Computed values

orthorhombic ordered In$_{0.5}$Ga$_{0.5}$Te (I222) was studied in AM05 (remark: doubtful: the gap is so narrow that the bands may be crossed or inverted), where its calculated energy gap equals 0.1 eV.
Within PBEsol, NbRu2Al (P4/mmm) (-1% biaxial strain in the (100) plane) is found to have a calculated energy gap of 0.0 eV.